First-principles data

HSE06 predicts that vanadium (V, which isn't a vacancy) on Ga's site in β-Ga2O3 (space group C2/m) (charge +1, spin 1/2, on the Ga site with 6 O at a mean 2.00 Å, about Cs symmetry, nucleus: Ga with 4 O at 1.83 to 1.88 Å, 3.47 Å from the atom with the most spin, mean of 2 alike) (remark: the isotropic part lacks core polarization) has an isotropic ⁶⁹Ga hyperfine coupling a of 4.72 MHz and an axial ⁶⁹Ga hyperfine coupling b (A∥ = a + 2b) of 0.62 MHz.
r2SCAN on HSE06 geometries predicts that the Fe_{Ga}–Be_{Ga} complex in wurtzite gallium nitride (charge -1, spin 5/2, about C1 symmetry, nucleus: Ga with 4 N at 1.93 to 1.96 Å, 3.22 Å from the atom with the most spin) (remark: the isotropic part lacks core polarization; in a test radical the isotropic part was over 25% off the all-electron value) has an isotropic ⁶⁹Ga hyperfine coupling a of 8.39 MHz and an axial ⁶⁹Ga hyperfine coupling b (A∥ = a + 2b) of 0.97 MHz.